First-principles data

With ωB97M-V//r2SCAN+rVV10, we obtain for SF₆ on 4H-polytype SiC(0001) whose top Si atoms each carry one OH (adsorbed as the whole molecule, 1.02 per square nanometre) (remark: not checked against measurements; an idealized termination) an E_ads (negative for stable adsorption) of -0.23 eV.